At the GGA-PBE level, Co₂Mn [P3̄m1] (remark: doubtful: it includes the strain energy of another functional's geometry) shows a formation energy per atom of 0.14 eV per atom.
According to GGA-PBEsol, WSnS₂Se₂ [P2/m] (remark: doubtful: it includes the strain energy of another functional's geometry) has a formation energy per atom of -0.41 eV per atom.
At the SevenNet-0 (machine-learned potential) level, rock-salt SiC [Fm-3m] shows a formation energy per atom of 0.46 eV per atom. When SiC (phase not stated) is measured, the formation enthalpy is -65.3 kJ/mol (298 K).
According to r²SCAN, In4Al2AsSb5 [P3m1] has a formation energy per atom of -0.23 eV per atom.
At the r²SCAN level, TiNiZn2 [Fm-3m] (remark: doubtful: it includes the strain energy of another functional's geometry) shows a formation energy per atom of -0.23 eV per atom.
According to rSCAN, NbMoIrAg [Pmm2] (remark: doubtful: it includes the strain energy of another functional's geometry) has a formation energy per atom of 0.05 eV per atom.
According to r²SCAN, Cd3O2S [P-3m1] (remark: doubtful: it includes the strain energy of another functional's geometry) has a formation energy per atom of -0.99 eV per atom.
According to GGA-PBEsol, Bi₂Sr₄O [I4/mmm] has a formation energy per atom of -1.54 eV per atom.
At the WC level, AuAg2In [Fm-3m] shows a formation energy per atom of -0.07 eV per atom.
According to GGA-PBEsol, HgPbSTe [Pmm2] has a formation energy per atom of -0.20 eV per atom.
At the MACE-MPA-0 (machine-learned potential) level, AlTi₂N₃ [P6₃mc] shows a formation energy per atom of -1.39 eV per atom.
At the DFT-LDA level, In₂YLaO₆ [P3m1] (remark: doubtful: it includes the strain energy of another functional's geometry) shows a formation energy per atom of -2.75 eV per atom.
At the PET-MAD-S 1.6 (machine-learned potential) level, ZrSi₅N₈ [Pm] shows a formation energy per atom of -1.22 eV per atom.
At the MACE-MPA-0 (machine-learned potential) level, RuTiBa₂O₆ [P4/mmm] shows a formation energy per atom of -2.56 eV per atom.
According to GGA-PBE, CaZn5O6 [Cm] has a formation energy per atom of -1.65 eV per atom.
According to GGA-PBEsol, BiCa₄As [I4mm] has a formation energy per atom of -0.87 eV per atom.
At the rev-vdW-DF2 level, CuSnO2 [P4mm] shows a formation energy per atom of -0.96 eV per atom.
According to revPBE, AlFeLa₂O₆ [C2/m] (remark: doubtful: it includes the strain energy of another functional's geometry) has a formation energy per atom of -2.84 eV per atom.
At the PW91 level, K2WCl6 [Fm-3m] shows a formation energy per atom of -1.39 eV per atom. In experiments on K2WCl6 (Fm-3m), the formation enthalpy is -1380 kJ/mol, or -1.589 eV/atom (single crystal, 298 K).
According to MACE-MPA-0 (machine-learned potential), AlGa₅P₄As₂ [Cm] has a formation energy per atom of -0.43 eV per atom.
At the PET-MAD-S 1.6+D3(BJ) (machine-learned potential) level, Hg₃S₂Se [P3m1] shows a formation energy per atom of -0.25 eV per atom.
At the GGA-PBE level, Na2TaNbO6 [R-3] (remark: doubtful: it includes the strain energy of another functional's geometry) shows a formation energy per atom of -2.61 eV per atom.
At the SCAN level, CuIr [P6̄m2] shows a formation energy per atom of 0.11 eV per atom.
At the GGA-PBE level, CrSi₂ [I4/mmm] shows a formation energy per atom of -0.37 eV per atom. In the lab, CrSi2 (P6222) shows a formation enthalpy of -23.1 kcal/mol (298 K).
At the GGA-PBEsol level, ZrSi₅C₃Ge₃ [P3m1] shows a formation energy per atom of 0.04 eV per atom.
According to GGA-PBEsol, rock-salt TiN [Fm-3m] has a formation energy per atom of -2.18 eV per atom. When it is measured, the formation enthalpy is -338 kJ/mol (cubic, 298 K).
According to MACE-MPA-0 (machine-learned potential), TaTi₂Hf₂N₅ [Imm2] has a formation energy per atom of -1.62 eV per atom.
At the DFT-LDA level, OsRb₂Br₆ [Fm3̄m] shows a formation energy per atom of -1.21 eV per atom.
At the PET-OMat-S (machine-learned potential) level, AlGaInP₃ [P6₃mc] shows a formation energy per atom of -0.39 eV per atom.
At the GGA-PBE level, NbTaTiN₃ [C2/m] shows a formation energy per atom of -1.21 eV per atom.
At the DFT-LDA level, Fe₂WB₃ [C2/m] (remark: doubtful: it includes the strain energy of another functional's geometry) shows a formation energy per atom of -0.35 eV per atom.
According to GGA-PBEsol, In₃AlAs₃Bi [R3m] has a formation energy per atom of -0.11 eV per atom.